Calculations on 6-layer MoS2 in AbA BcB CaC BcB CaC AbA stacking (bottom-up stacking notation, uppercase anions) with HSE06 on r2SCAN+rVV10 geometries (remark: not checked against measurements) yield a Γ-point valence band edge referenced to the upper vacuum level of -5.812 eV, a VBM weight on layer 1 from the bottom of 2 %, a VBM weight on layer 2 from the bottom of 12 %, a VBM weight on layer 3 from the bottom of 27 %, a VBM weight on layer 4 from the bottom of 30 % and a VBM weight on layer 5 from the bottom of 23 %.
Calculations on an ordered monolayer of the thiol C10H5F17S (R-SH → RS* + ½ H2, R = 1H,1H,2H,2H-perfluorodecyl) on bare Cu(110) surface (surface density 3.72 molecules per nm², 2 in each cell) with rev-vdW-DF2 (remark: this kind of calculation missed its lab check; without the metal adatoms that real thiolates bind; such tilts were far too large) yield an average tilt of the tails away from the perpendicular to the surface of 25.5 degrees.
Calculations on Ir(CH2CHCH2)(CO)3 adsorbed on NH-precovered Ir(111) with 5.6 NH per nm² (supercell area of 1.61 nm²) with rev-vdW-DF2 (remark: this method missed its lab check on clean surfaces; a bond is so stretched that an adsorbate may be little more than its pieces; a ligand is bound by another atom than usual; the layer rearranges into a higher form than its reference, and a lower one may exist; an adsorbed state may be short-lived; the layer has a lower arrangement that the search missed; the search may have missed a lower arrangement of the layer) yield an energy of adsorption (negative = exothermic) of -2.81 eV.
Calculations on an O atom (bonded to 1 In, 1 Ga and 2 Zn at 1.85 to 2.30 Å) in a-In–Ga–Zn–O with cation ratio In:Ga:Zn = 1:3:6 (defect-free quenched configuration #7) with HSE06 on r2SCAN geometries (remark: such values missed their lab check; a learned potential made the glass) yield a C_Q (e²qQ/h) of ¹⁷O of -4.21 MHz.
Calculations on the reaction SiH3N(CH3)2* → N(CH3)2* + SiH3* on Si-terminated CoSi2(111) precovered with 2.7 Me-amd per nm² (1.49 nm² cell, Me-amd: N,N'-dimethylacetamidinate) with harmonic transition-state theory on r2SCAN+rVV10//rev-vdW-DF2 (remark: the same calculation in rev-vdW-DF2 missed its lab check on clean surfaces' barriers; an adsorbed state may be short-lived; the layer has a lower arrangement that the search missed; the layer rearranges into a higher form than its reference, and a lower one may exist; only an estimate, as no saddle converged; may be too fast, as any rise to the separated fragments isn't counted) yield a log10 of the forward rate constant in s⁻¹ at 200 °C of -0.9, a log10 of the forward rate constant in s⁻¹ at 300 °C of 1.0 and a log10 of the forward rate constant in s⁻¹ at 400 °C of 2.4.
Calculations on a Hf atom (bonded to 7 O at 2.04 to 2.36 Å; 3.1 Å from the defect's centre; 3.0 Å into the amorphous HfO2 from the interface) at an O vacancy with added 2 H (charge 0; at the interface) in a stack of HfO2/Si(001) interface with PBEsol ΔSCF on HSE06 geometries (remark: atoms' shifts narrowly missed their lab check; one small model of the interface; the frozen core made Hf's shifts 21% too large in test molecules) yield a Hf 4f binding energy shift with respect to the same atom without the defect of -0.11 eV, an initial-state part of the defect-induced Hf 4f BE shift (same atom, with vs. without the defect) of -0.11 eV and a contribution of final-state screening to the hafnium 4f XPS shift compared with the same atom without the defect of 0.00 eV.
With r2SCAN+rVV10, we obtain for the etch step (*N)2(*NH)SiBr + H2O(g) → (*N)2(*NH)Si(OH) + HBr(g) (H2O replacing Br) on β-Si3N4(0001) slab capped with 6.0 NH2/nm² and 6.0 NH/nm² (cell area 1.50 nm²) (remark: not checked against measurements; a better way to the gas may need less) a desorption energy of the gas-phase product of 0.48 eV.
With HSE06, we obtain for interstitial H near the interface of pseudomorphic Al0.5Ga0.5N on GaN(0001) (2.7 Å into the GaN from interface 1, the Ga face, (0001), of GaN against Al0.5Ga0.5N, bonded to 1 N at charge +1, bonded to 3 Ga at charge -1) (remark: one site in one model; its depth differs with its charge; this method missed its lab check) an energy of the +1/-1 transition level relative to the valence-band edge of GaN of 2.90 eV, a (+1/-1) charge transition level below the CBM of GaN of 0.31 eV, an energy of the +1/-1 transition level relative to the valence-band edge of Al0.5Ga0.5N of 3.30 eV and a (+1/-1) charge transition level below the CBM of Al0.5Ga0.5N of 0.84 eV.
With PBEsol on r2SCAN+rVV10 geometries, we obtain for a shorted capacitor of polar (Pca21) Hf0.5Zr0.5O2 (001) between O-ended RuO2(100) electrodes (8 cation planes thick, ordered alloy, rutile RuO2 strained to fit the film, abrupt single-domain model, polarization counted from cubic fluorite, with 1/2 O removed and 1/2 F added for each outermost cation at its top interface) (remark: not checked against measurements; an electrode reconstructed; sensitive to spin) a difference in electron barrier height averaged over both contacts (upward minus downward polarisation) of 0.32 eV.
With HSE06, we obtain for a Pt atom occupying a Zn lattice site (Pt(Zn)) in zincite (zinc oxide) (charge -1, spin 1/2, about Cs symmetry, nucleus: Zn with 4 O at 1.98 to 1.99 Å, 2.85 Å from the atom with the most spin, mean of 2 alike) (remark: the isotropic part lacks core polarization) an isotropic hyperfine coupling constant of ⁶⁷Zn of -6.22 MHz and an axial hyperfine parameter b(⁶⁷Zn) (where A∥ = a + 2b) of 1.13 MHz.
Calculations on the reaction Al-O + H2O → Al-OH + H-O of one molecule with one Al-O bond in LaAlO3 (amorphous) (single typical site, bond length 1.78 Å, target Al coordination: 4 O, leaving O coordination: 2 Al and 1 La, angles to the bond at O: 114°, 122°) with rev-vdW-DF2 on r2SCAN+rVV10 geometries (remark: barely checked against measurements; a learned potential made the glass; probably about 0.2 eV too low, to judge by coupled cluster on molecules; the search is unsure in glasses with a metal) yield a transition state energy ETS (referenced to the free gas and pristine glass) of 1.23 eV.
With r2SCAN, we obtain for cubic cadmium telluride (F-43m, no. 216) (under equibiaxial tensile strain in the (100) plane, relaxed along the normal) (remark: past the first instability in r2SCAN) a separation of the cadmium–tellurium neighbours most extended by the load when biaxially strained by 20% of 3.011 Å, a separation of the cadmium–tellurium neighbours most extended by the load when biaxially strained by 22% of 3.040 Å, a separation of the cadmium–tellurium neighbours most extended by the load when biaxially strained by 24% of 3.069 Å, a separation of the cadmium–tellurium neighbours most extended by the load when biaxially strained by 25% of 3.080 Å and a separation of the cadmium–tellurium neighbours most extended by the load when biaxially strained by 26% of 3.090 Å.
Calculations on hexagonal AuSn (P63/mmc, no. 194) (NiAs prototype, fully relaxed shear in the (0001)[1-100] slip system) with r2SCAN yield a G (small strain) of 27.6 GPa.
Calculations on a vacant O site with NH introduced, near the interface of amorphous Al2O3 on amorphous In3GaZn2O8 (d_int = 0.4 Å (in a-In3GaZn2O8, from interface #1)) with HSE06 (remark: one site in one model; a lower structure may be missing; the passivant doesn't stay bonded at the defect; includes a wider rearrangement of the stack; an unsure charge correction; not checked against measurements) yield a binding energy relative to an isolated NH radical (positive if bound) with the Fermi level at the valence band maximum of amorphous In3GaZn2O8 of 7.41 eV and a binding energy with respect to the gas-phase NH radical (positive when bound) for a Fermi level in the middle of the amorphous In3GaZn2O8 band gap of 2.89 eV.
With PBEsol ΔSCF on HSE06 geometries, we obtain for a Zr atom (bonded to 6 O at 2.07 to 2.28 Å; 2.2 Å from the defect's centre; 4.0 Å into the orthorhombic Hf0.5Zr0.5O2 from the interface) at an O vacancy (charge +1; spin moment 1 μB; 4.5 Å into the orthorhombic Hf0.5Zr0.5O2 from the interface) in a stack of (100)-oriented orthorhombic Hf0.5Zr0.5O2 on amorphous SiO2 (remark: atoms' shifts narrowly missed their lab check; one small model of the interface; the alloy is an ordered stand-in; the mean of any spin-split line; includes a move of the unpaired electrons, which photoemission may not show) a Zr 3d binding-energy shift relative to the defect-free orthorhombic Hf0.5Zr0.5O2 mean line of -0.45 eV.
With G0W0@ωB97X-D3(BJ)//ωB97X-D3(BJ), we obtain for gaseous NHiPr (name: isopropylaminyl radical) (remark: not checked against measurements) an IE of occupied level 7, numbered from the top with degenerate levels merged of 14.9 eV, an IE of occupied level 8, numbered from the top with degenerate levels merged of 15.6 eV, an IE of occupied level 9, numbered from the top with degenerate levels merged of 16.8 eV, an IE of occupied level 10, numbered from the top with degenerate levels merged of 19.2 eV, an IE of occupied level 11, numbered from the top with degenerate levels merged of 22.7 eV and an IE of occupied level 12, numbered from the top with degenerate levels merged of 23.7 eV.
Calculations on a Bi atom occupying a Ti lattice site (Bi(Ti)) in cubic titanium nitride (Fm-3m, no. 225) (chemical potentials bounded by the elemental phases or spontaneous vacancy formation, competing compounds not considered) with PBEsol on r2SCAN geometries (remark: not checked against measurements) yield a heat of solution of bulk bismuth at the Ti-rich limit of 8.53 eV and a heat of solution of bulk bismuth at the N-rich limit of 5.99 eV.
With RPBE ΔSCF on r2SCAN+rVV10 geometries, we obtain for a C atom (in CHO2; bonded to H and 2 O, and to 2 Ti of the surface) of reacted HCOOH (split into CHO2 (on Ti) and H (on Ti)) on clean Ti(0001) surface (surface concentration Γ = 0.84 nm⁻²) (remark: its lab check passed, but had no case like this; other products may be lower) an EB(C 1s) (EF = 0, calibrated to one experimental line) of 286.83 eV.
With r2SCAN, we obtain for the F-43m InP host with gallium incorporated at 1.56% of the indium lattice positions (3.1×10²⁰ cm⁻³) (non-SOC calculation, ordered array of charge-neutral dopants, undoped r2SCAN+rVV10 cell parameters) (remark: the same calculation in HSE06 missed its lab check) a calculated doping-induced band gap change between the host-like band edges of -0.013 eV.
Calculations on an Al atom occupying a Zr lattice site paired with a Ti atom occupying a Hf lattice site (Al(Zr)–Ti(Hf)) in HZO (Pc, no. 7) (polar orthorhombic phase, Hf and Zr in alternate (001) planes, charge 0, spin 1/2, about C1 symmetry, nucleus: Hf with 7 O at 2.00 to 2.31 Å, 2.31 Å from the atom with the most spin) with PBEsol on HSE06 geometries (remark: a lower, rearranged state exists; the isotropic part lacks core polarization) yield a ¹⁷⁷Hf isotropic hyperfine parameter a_iso of -10.2 MHz and a ¹⁷⁷Hf anisotropic hyperfine parameter b (A∥ = a + 2b) of 0.09 MHz.
With r2SCAN, we obtain for interstitial Ar (Ar(i)) diffusion in tetragonal Ru2Al3 (I4/mmm, no. 139) (rate-limiting transition state for 3D diffusion, Ar with 4 Al and 2 Ru neighbors) a vibrational quantum of Ar for the lower of two modes orthogonal to the reaction coordinate (rigid host) of 25 meV and a higher vibrational energy ħω of Ar perpendicular to the migration path (host atoms fixed) of 52 meV.
With r2SCAN + T-matrix and Boltzmann transport, we obtain for a Hf atom occupying a Ga lattice site (Hf(Ga)) in rhombohedral indium gallium zinc oxide (R3m, no. 160) (modeled as ordered, q = +1 defects at 1E20/cm³, 300 K, single-mode relaxation-time approximation, no phonon scattering by electrons or holes) (remark: this method missed its lab check on dopants that give free carriers; the defect's scattering is probably a little low; the real, disordered material conducts heat much less well) a phonon MFP at 50% thermal conductivity accumulation of 200 nm.
Calculations on a B atom occupying a Ge lattice site paired with O in an interstitial position (B(Ge)–O(i)) in zinc-blende SiGe (F-43m, no. 216) (an ordered alloy, charge -1, Cs symmetry, local vibrational mode: the 2nd highest of 11) with RPBE at r2SCAN's lattice yield a harmonic mode frequency ω (64-site supercell, Brillouin zone sampled at one point) of 742 cm⁻¹.
With HSE06, we obtain for an Os atom occupying an Al lattice site (Os(Al)) in wurtzite aluminum nitride (charge state 0, total spin 1/2, point group approx. Cs) a combined contribution of all aluminum atoms to the net spin magnetisation of 0.09 electrons, a combined contribution of all nitrogen atoms to the net spin magnetisation of 0.26 electrons and a combined contribution of all osmium atoms to the net spin magnetisation of 0.65 electrons.
With r2SCAN, we obtain for sulfur on Ir sites in the IrAl(110) / Ta-terminated WC-type TaN(0001) coincidence interface (lowest-energy site, one solute atom per 1.14 nm², 9:16 surface unit cell match, twist angle 5.9°, TaN strain -0.4% and -4.2%) (remark: an idealized interface, with no sites tried inside the TaN) a nearest Al neighbor distance of the S solute of 2.40 Å, a nearest Ta neighbor distance of the S solute of 2.42 Å, a nearest Ir neighbor distance of the S solute of 2.54 Å and a volume of the Voronoi polyhedron around the S solute of 14.6 Å³.
With r2SCAN+rVV10//rev-vdW-DF2, we obtain for Hf(CH3O)* + CH3* formation from Hf(CH3O)(CH3)* on the (210) plane of HfSi with a terminating Si layer (unit cell edges b < c < a) (remark: the same calculation in rev-vdW-DF2 missed its lab check) an Ea from the adsorbed reactant of 1.69 eV.
With TASK on r2SCAN geometries, we obtain for BN in the cubic F-43m structure with 3.12% of the N atoms replaced by O (2.7×10²¹ cm⁻³) (periodic neutral impurities, r2SCAN lattice of the undoped host, spin-orbit coupling neglected) (remark: not checked against measurements) an EF − EC (rigid-band approximation, undoped host at the same electron concentration) of 0.785 eV and a DOS at the Fermi level in the rigid-band approximation (undoped host, same electron density) of 5.5e+21 per eV per cm³.
With CCSD(T)//ωB97X-D3(BJ), we obtain for the protolytic elimination of HBr from W(OH)Br4 + H2O to form W(OH)2Br3 in the gas phase (remark: the same calculation in ωB97M-V missed its lab check on transition metals' reaction enthalpies; strong spin-orbit coupling is left out) a ΔH_rxn at 298 K of -5.8 kJ/mol.
Calculations on Ge/Al(100) (single adatom) with transition-state theory on RPBE with r2SCAN+rVV10's prefactor (remark: the same calculation in r2SCAN+rVV10 missed its lab check on barriers) yield a single-path hopping rate in the most favourable direction at 25 °C of 1.6 s⁻¹, a single-path hopping rate in the most favourable direction at 100 °C of 480 s⁻¹, a single-path hopping rate in the most favourable direction at 250 °C of 300000 s⁻¹ and a single-path hopping rate in the most favourable direction at 400 °C of 1.1e+07 s⁻¹.
With ωB97X-D3(BJ), we obtain for gaseous ScH(OiPr)2⁺ (doublet, rearranged, cation of: hydridodiisopropoxoscandium) a zero-point energy correction of 5.686 eV.
With ωB97M-V/SMD//B3LYP-D4, we obtain for the second transition state in the aqueous cleavage of the Si-O bond of Si(OH)2F-OH by HO2⁻ (keeping its O-O bond) (3 further explicit waters, etchant at 1 mol/L, associative path; at this point: Si-O breaks and H transfer) a WBI(Si–O_leaving) of 0.23, an IAO-derived charge of the silicon center of 1.93 e and a charge of the departing O atom in the intrinsic atomic orbital basis of -0.79 e.
With r2SCAN+rVV10, we obtain for the reaction MoO2Cl2 → MoO2Cl* + Cl* (dissociative adsorption) on bare Ge(100)-p(2×2), buckled-dimer reconstruction (1.28 nm² supercell) (remark: its electronic state is in doubt) a ZPE correction to the reaction energy, separated reactants → product of 0.01 eV.